First-principles data

The N vacancy paired with antisite B on the N sublattice in hexagonal boron nitride (at the measured lattice, charge 0, spin 1/2, about Cs symmetry, nucleus: B with 2 N at 1.44 to 1.47 Å and 1 B at 1.63 Å, 1.63 Å from the atom with the most spin) was studied in HSE06, where its quadrupole coupling eQVzz/h of ¹¹B equals 4.39 MHz, its field-gradient asymmetry η equals 0.49, its net spin on the atom (in its Voronoi cell) equals 0.059 electrons, its net s spin on the atom (in its PAW sphere) equals -0.001 electrons and its net p spin on the atom (in its PAW sphere) equals 0.019 electrons.